{"formula": "CsH2I (100) surface", "sg": "Pmmn, orthorhombic", "case": "film 10.8 angstroms in thickness", "xc": "PBEsol+D3(BJ)", "electron affinity χ [eV]": 1.07}
{"formula": "RbIn5S8", "sg": "C2/m", "case": "Se substituting for S (site 4 of 4), 1 in 16", "xc": "GGA-PBEsol", "energy of substitution [eV]": 0.26}
{"formula": "Au-Sn-Bi compound Au2SnBi", "sg": "P-6m2, hexagonal", "case": "(11-20) slab, film 4.5 angstroms in thickness", "xc": "PET-OMAD-S (machine-learned potential)", "surface energy σ [J m⁻²]": 0.58}
{"formula": "LaAu2Zn2", "sg": "I4/mmm", "case": "(100) surface, 8.2 Å film", "xc": "r²SCAN", "surface energy σ [J m⁻²]": 1.10}
{"formula": "Mo2S2TeSe", "sg": "Imm2, orthorhombic", "xc": "r²SCAN", "ρ_calc [g/cm^3]": 6.023, "mean nearest-neighbor separation [Å]": 2.484, "lattice parameter a [Å]": 6.869, "b [Å]": 7.313, "unit-cell edge length c [Å]": 10.16, "mean Mo–neighbor distance (6 nearest neighbors) [Å]": 2.543}
{"formula": "Ta2Hf2SSe7", "sg": "P3m1, trigonal", "case": "V(Se)^{×} center (site 4 of 7), 36-atom supercell, referenced to the pure elements", "xc": "rev-vdW-DF2", "remark": "doubtful: it includes the strain energy of another functional's geometry", "defect formation energy [eV]": 3.60}
{"formula": "hafnium titanium vanadium nitride (HfTi5V2N4)", "sg": "Pm, monoclinic", "case": "N(i)^{×} center, 36-atom supercell, referenced to the pure elements", "xc": "r²SCAN+SOC", "defect formation energy [eV]": -2.75}
{"formula": "zirconium tin selenide (Zr4SnSe10)", "sg": "C2/m, monoclinic", "case": "freestanding sheet, number of layers: 1", "xc": "MACE-MPA-0 (machine-learned potential)", "remark": "doubtful: it includes the strain energy of another functional's geometry", "ΔEf [eV atom⁻¹]": -1.12}
{"formula": "In2GaAlS6", "sg": "C2/c", "xc": "PET-OMAD-S (machine-learned potential)", "average volume per atom [A^3/atom]": 22.3}
{"formula": "rutile MoO2", "sg": "P42/mnm", "case": "(110) surface, 6.9 Å film", "xc": "r²SCAN", "surface energy σ [J m⁻²]": 1.32}
{"formula": "indium antimonide (InSb)", "sg": "P3m1, trigonal", "case": "Ir(In) center, site fraction 1/18", "xc": "GGA-PBEsol", "remark": "doubtful", "energy of substitution [eV]": 1.51}
{"formula": "scandium cobalt silicide (Sc2CoSi2)", "sg": "C2/m, monoclinic", "xc": "GGA-PBEsol", "average volume per atom [A^3/atom]": 15.7}